Calculated properties

Task: estimate the GGA-PBEsol result for the band of the symmetric C-H stretch of CH3 bonded to Si (one mode per cell) at the reacting site after the step SiH3CH3(g) → SiH2CH3* + H* (at the two atoms of one dimer (bare Si and bare Si)) on clean (2 × 1) Si(001) surface (2.4 nm² surface cell) (remark: not checked against measurements; the product may have lower forms).
Answer: IR band intensity per simulation cell (electric field along the surface normal) 0.0 km/mol

Q: What does r2SCAN+rVV10 give for the band of the bend of OH bonded to Si (mixed with the Si-O stretch of OH bonded to Si; the lower in wavenumber of 2 such; 3 modes per cell) at the reacting site before the step O-H* + Si(nPr)Cl3 → O-Si(nPr)Cl2* + HCl on Q³ α-cristobalite SiO2(101) surface (4.9 SiOH nm⁻²) (1.6 nm² surface cell) (remark: not checked against measurements)?
A: The IR band intensity per simulation cell (electric field along the surface normal) is 230 km/mol.